Computed values

Within SCAN, HfPdRuGa (F$\bar{4}$3m, cubic) (remark: doubtful: it includes the strain energy of another functional's geometry) is found to have a ΔE$_f$ of -0.7 eV per atom.
Al$_5$Sb$_4$As (R$\bar{3}$m, rhombohedral) was studied in r2SCAN meta-GGA, where its ΔE$_f$ equals 0.0 eV per atom.